crystal	space group	theory	remark	net magnetization [μ_B/atom]
12R-Ba4O12Ru3Zr	-	r²SCAN	the magnetic order is undecided	0.0
AsNiZr2	P2_1/m	r²SCAN	-	0.0
hP12-B2W	P6_3/mmc	PBEsol	-	0.0
La3O6Tl	Cmc2_1	HSE06	-	0.0